{"formula": "hydroxylated m-HfO2(-111) with terminal and bridging OH coverages of 2.3 and 2.3 nm⁻²", "case": "O atom (in C9H24HfN3O3; bonded to H and O; donating an H bond to O) of the adsorbed product of the step O-Hf(NEtMe)3* + O3 → O-Hf(NEtMe)2(NMeCHMe-OOOH)* (earlier: Hf(NEtMe)4 binds at O-H and loses NEtMe as HNEtMe), surface coverage 0.76 nm⁻²", "xc": "r²SCAN+rVV10", "remark": "the product may have lower forms", "O-H bond distance [Å]": 1.00, "length of the O–O bond [Å]": 1.41, "H-to-acceptor separation in the H bond donated to oxygen [Å]": 1.77, "height above the topmost non-hydrogen atom of the adsorbate-free surface [Å]": 1.4}
{"formula": "am-Al2O3 with a surface OH concentration of 7.2 per nm²", "case": "surface O atom (bonded to H and Al, and to Si of the adsorbate; 0.2 Å below the adsorbate-free surface's top heavy atom) beside intact adsorbed SiF4, surface coverage 0.90 nm⁻²", "xc": "r²SCAN+rVV10", "remark": "one small patch, and a learned potential made the glass; the surface is metastable, as it has a lower form; a bond of the surface opens", "O-H bond distance [Å]": 0.97, "O-Al bond distance [Å]": 1.89, "length of the O-Si bond to the adsorbed species [Å]": 1.75}